[r2SCAN] Hf2ZrGeO8 (I-42m): volume = 10.9 Å³ per atom
[an optimally tuned hybrid (PBE-based, with a spin-orbit correction)] calcium ruthenium hydride Ca2RuH4 (Cmcm): calculated excess of the least direct gap over the band gap, by the optimally tuned hybrid = 0.06 eV
[r2SCAN] PaAl3 intermetallic (P63/mmc): bulk modulus = 102 GPa
[HSE06] fluorite-type SnO2: energy of formation = -1.38 eV per atom [experiment: SnO2 (rutile, P42/mnm): formation enthalpy = -138.8 kcal/mol]